Computed values

crystal  symmetry  case  theory  remark  result
BaIrPdIn2  P4/nmm  (100) surface, 9.3 Å film  DFT (PBEsol)  -  electronic density of states near the Fermi level (within about 0.2 eV) 0.604 states/eV per atom
Sc-Co-Ni compound Sc4CoNi3  No. 123  (110)-oriented surface, film thickness 11.0 Å  BEEF-vdW  doubtful  electronic density of states near the Fermi level (within about 0.2 eV) 0.731 states/eV per atom
Hf-Ta-Ru compound Hf2TaRu  No. 123  -  MS1  -  electronic density of states near the Fermi level (within about 0.2 eV) 0.864 states/eV per atom; mean Fermi speed 4.547 10⁵ m/s
Sr-La-Ag-In compound SrLaAgIn  No. 216  (110)-oriented surface, film thickness 11.0 Å  HSE06 hybrid DFT  -  electronic density of states near the Fermi level (within about 0.2 eV) 0.486 states/eV per atom